DFT results

| formula | system | theory | remark | energy of the crystal that it was cut from relative to the bulk monoclinic (P21/c) phase [meV per cation] |
|---|---|---|---|---|
| vacuum-separated ZrO$_{2}$ (111) slab containing 5 cation planes and constructed from the non-centrosymmetric orthorhombic structure (space group Pca2_1) | polar axis along c, 1 O per surface replaced by 2 Cl each, per 46 Å² cell | r2SCAN on r2SCAN+rVV10 geometries | not checked against measurements | 50.0 |
| a free-standing (001) film of 8 cation layers cut from tetragonal (P42/nmc) Hf0.5Zr0.5O2 | indexed on a 3.6 × 3.6 × 5.2 Å cell, Hf and Zr in alternate planes, with 2 × (O replaced by 2 F) on each face per 26 Å² cell | r2SCAN+rVV10 | not checked against measurements | 94.5 |
| unsupported 4-cation-layer HfO$_{2}$ (001) slab cleaved from the tetragonal P42/nmc phase | indexed using lattice constants 3.6 × 3.6 × 5.2 Å, uncoated, variable-cell relaxation in plane, as-cut area basis | PBEsol on r2SCAN+rVV10 geometries | not checked against measurements | 134.8 |